DFT results

r²SCAN gives the H interstitial (H_i) in alpha-gallium oxide in R-3c, no. 167 a r_min(H–O), charge state q = +1 of 1.01 Å.
scalar-relativistic r2SCAN predicts that the Nb–In pair (neutral atoms, isolated) (lowest electronic state found, the interaction energy over the bare nuclei's repulsion) (remark: not checked against measurements) has a screening function φ(0.8 Å) of 0.0161, a screening function φ(0.9 Å) of 0.0111, a screening function φ(1 Å) of 0.00783, a screening function φ(1.1 Å) of 0.00566, a screening function φ(1.2 Å) of 0.00414 and a screening function φ(1.3 Å) of 0.00303.
RPBE + defect scattering theory gives Mn on Ta's site in Ta in Im-3m (remark: it's magnetic in only some functionals) a Δρ0/c in the dilute limit of 1.38 μΩ cm per at.%.
transition-state theory on HSE06-D3(BJ)//r2SCAN+rVV10 predicts that tetrakis(dimethylamido)hafnium adsorbed on a full inhibitor layer of pyrrole (bound by pyrrole + OH* → C4H4N* + H2O; 3.3 per nm²) on a-HfO2 with an OH site density of 6.7 sites/nm² (1.19 nm² cell) (remark: not checked against measurements; one patch of a glass that a learned potential made; with estimated vibrations) has a kB T² d ln k_des/dT for molecular desorption at 250 °C of 0.99 eV, a decadic logarithm of the molecular desorption rate constant in s⁻¹ at 150 °C of 7.3, a decadic logarithm of the molecular desorption rate constant in s⁻¹ at 250 °C of 9.6 and a decadic logarithm of the molecular desorption rate constant in s⁻¹ at 350 °C of 11.1.